First-principles data

LiInO2 (P-6m2) | GGA-PBE (remark: without LO-TO splitting) | ω_max(Γ): 602 cm-1
BaSr2Sn3O9 (P4/mmm), -3% (001) biaxial strain | GGA-PBE | electron effective mass m*: 0.20 mₑ